{"compound": "InGa₃Sb₃As", "space_group": "Amm2", "method": "WC", "remark": "doubtful: it includes the strain energy of another functional's geometry", "alloy formation enthalpy from the Amm2 parent compounds InGa₃Sb₄ and InGa₃As₄ [meV/atom]": 0.173}